gaseous SnCl3(OSiMe3), name: trichloro(trimethylsiloxo)tin; binary-encounter-Bethe (BEB) theory on Hartree-Fock orbitals with an ωB97M-V threshold (remark: not checked against measurements); total electron-impact ionization cross section at 12 eV: 0.384 Å²; total electron-impact ionization cross section at 15 eV: 2.09 Å²
h-BN, beryllium-for-boron substitution, at the measured lattice, charge 0, spin 1/2, about C2v symmetry, nucleus: N with 3 B at 1.44 to 1.45 Å, 2.45 Å from the atom with the most spin, mean of 2 alike; DFT-HSE06; net p spin on the atom (in its PAW sphere): 0.035 electrons
rutile TiO2 (P42/mnm), Ga on Ti's site, net spin 1 μB at charge 0 and 0 μB at charge -1; DFT-HSE06 (remark: depends on the cell's size; from an extrapolated curve; such barriers missed their lab check, and real ones can be far lower); Marcus capture barrier (electron capture at charge 0): 0.60 eV
Si(110) with a monolayer of H (one on each outermost Si atom), etch step (*Si)Si(OH)3 + H2O(g) + NH3(g) → *SiH + NH3(g) + Si(OH)4(g) (H2O breaking the last Si-Si back bond, with NH3 as the proton's relay; once the site has reacted with 2 H2O), 1.25 nm² cell; r2SCAN+rVV10 (remark: the saddle covers only a later part of the step); zero-point correction to the activation barrier (from the start of the path): 0.06 eV; zero-point correction to the transition-state energy (relative to the separated reactants): 0.25 eV
bare Ta(110), C atom (in CH2O; bonded to 2 H and O, and to 2 Ta of the surface) of the adsorbed product of the step OMe* → H2C=O* + H* (earlier: OMe is adsorbed alone), coverage 0.81 per nm²; PBEsol ΔSCF on r2SCAN+rVV10 geometries (remark: the product may have lower forms); core-level C 1s binding energy (from the Fermi level, calibrated to one measured line): 285.36 eV
activated complex in the gas-phase protolytic reaction between SiHCl$_{2}$I and HI that yields SiCl$_{2}$I$_{2}$ and H$_{2}$, singlet path; ωB97X-D3(BJ); Si-H distance (breaking bond): 1.67 Å; Si-H Mayer bond order (breaking bond): 0.44; H-I distance (breaking bond): 2.02 Å; H-I Mayer bond order (breaking bond): 0.30; Si-I distance (forming bond): 2.84 Å; Si-I Mayer bond order (forming bond): 0.64
amorphous In-Ga-Zn-O (In:Ga:Zn = 1:4:1), Ga atom (bonded to 5 O at 1.88 to 2.04 Å), defect-free, quenched sample 3; r2SCAN with semicore states (remark: such values missed their lab check; a learned potential made the glass); quadrupole coupling C_Q of ⁷¹Ga: -15.4 MHz
fluorine substituting for oxygen in amorphous indium gallium zinc oxide (In:Ga:Zn = 4:2:3); DFT-r2SCAN (remark: a learned potential made the glass; not checked against measurements; a lower hop is often missed; one hop doesn't show how mobile it is); standard deviation over sites of the lowest single-hop barrier (charge +1, F moves to another place): 0.37 eV